r2SCAN molecular dynamics run on rearranged a-Si3N4 + F + NH system, one impact of a neutral 15 eV Ar atom, θ = 0°, impact point 0.1 Å from the uppermost Si atom, impact parameter 0.69 Å to an F at +0.6 Å and 0.10 Å to an Si at −0.8 Å relative to the top, Ts = 0 K, depth positive below the highest host atom, negative above (remark: one trajectory, not a mean; a learned potential made the glass) finished: potential energy change at 1.3 fs = -0.01 eV, potential energy change at 8.8 fs = 0.12 eV, potential energy change at 16.3 fs = 1.47 eV, potential energy change at 23.8 fs = 4.98 eV, potential energy change at 25.3 fs = 5.12 eV, potential energy change at 38.8 fs = 3.95 eV